Computed values

GGA-PBEsol run on O at the asymmetric 52.2° grain boundary (3 -4 0)/(2 -11 10) (Σ75) in CsCl-type NiAl, lowest arrangement found, 4.88 solute atoms per nm² (remark: not checked against measurements; the solute changed the boundary's structure; counted from an added atom in the bulk, though it's lower there on a host's site; a lower structure may exist) finished: segregation energy from an interstitial site in bulk NiAl (negative if bound) (mean per solute atom) = -2.76 eV
GGA-PBEsol run on interstitial O at the NiAl(110)/N-terminated wurtzite AlN(0001̄) coincidence interface, 1 solute per 0.93 nm², 8:11 surface unit cell match, twist angle 12.4°, AlN strain 3.7% and -2.7% (remark: not checked against measurements; an idealized interface, with no sites tried inside the AlN) finished: most negative segregation energy from an interstitial site in bulk NiAl (negative if segregation is favoured) = -2.75 eV